When rock-salt SZn is calculated with PET-OMAD-S (machine-learned potential), the total energy with respect to the P63mc structure is 269.0 meV per atom.

When 3C-CSi is calculated with PBE, the total energy with respect to the P63mc structure is 0.66 meV per atom.

We ran PET-OMAD-S (machine-learned potential) on wurtzite MgS (initially wurtzite) and found that its total energy with respect to the P63mc structure is -5.31 meV per atom.

When 2H-S2Sn is calculated with PBE+D3(BJ), the total energy with respect to the P63mc structure is -1.18 meV per atom.

When WN in P63mc (started as wurtzite) is calculated with RPBE (remark: doubtful: it includes the strain energy of another functional's geometry), the total energy with respect to the P63mc structure is 85.31 meV per atom.

We ran PET-MAD-S 1.6 (machine-learned potential) on wurtzite CdS (initially wurtzite) and found that its total energy with respect to the P63mc structure is -2.68 meV per atom.

When WC-type MoN in P-6m2, hexagonal is calculated with PBE (remark: doubtful: it includes the strain energy of another functional's geometry), the total energy with respect to the P63mc structure is 97.26 meV per atom.

We ran r2SCAN on wurtzite AgI (initially wurtzite) (remark: doubtful: it includes the strain energy of another functional's geometry) and found that its total energy with respect to the P63mc structure is -4.80 meV per atom.